First-principles data

AgSb2 (P-3m1) was studied in PET-MAD-S 1.6 (machine-learned potential), where its cell volume per atom equals 25.5 Å³/atom.

HgMgSe3Zn (P3m1) was studied in MACE-MPA-0 (machine-learned potential), where its lowest zone-centre optic mode frequency (negative when imaginary) equals 28.99 1/cm.

BaBi2O6 (P-31m) was studied in HSE06, where its calculated electronic band gap equals 2.76 eV. Experiment gives it an optical gap of 1.93 eV (diffuse reflectance).

Ga2In (I4/mmm) (using the InSn2 cell parameters) was studied in HSE06 (remark: doubtful), where its average DOS within approximately ±0.2 eV of the Fermi level equals 0.487 states/eV per atom and its average electron speed at the Fermi level equals 9.808 10⁵ m/s.

AuLiCu2 (P4/mmm) was studied in LDA, where its E_form equals -0.19 eV per atom.

Within HSE06, NbPdS2 (R-3m) is found to have a cell volume per atom of 17.7 Å³/atom.

Cd3MgS2Se2 (Fmm2) was studied in PBEsol, where its E_form equals -0.78 eV per atom.

Within PBEsol, Pb3S2Se (P4/mmm) is found to have an incompressibility of 57 GPa.

Within HISS, As3Ga5N2 (R3m) (using the Ga5N2P3 cell parameters) is found to have a calculated electronic band gap of 0.00 eV.

Within PBEsol, CrSe (P63/mmc) (remark: not the ground state) is found to have a lowest zone-centre optic mode frequency (negative when imaginary) of 159.4 1/cm.

AlGa2LaPt (Imm2) was studied in LDA, where its average DOS within approximately ±0.2 eV of the Fermi level equals 0.475 states/eV per atom.

BeCaHP (P3m1) was studied in HSEsol, where its lowest zone-centre optic mode frequency (negative when imaginary) equals 229.8 1/cm.